Calculated properties

Within r²SCAN+rVV10, La4AsTe2Se in P2/m is found to have an orbital-resolved DOS at EF for La 5d (eV⁻¹ per La atom) of 0.69, an orbital-resolved DOS at EF for La 4f (eV⁻¹ per La atom) of 0.14, an orbital-resolved DOS at EF for As 4s (eV⁻¹ per As atom) of 0.003, an orbital-resolved DOS at EF for As 4p (eV⁻¹ per As atom) of 0.057, an orbital-resolved DOS at EF for Te 5s (eV⁻¹ per Te atom) of 0.002 and an orbital-resolved DOS at EF for Te 5p (eV⁻¹ per Te atom) of 0.069.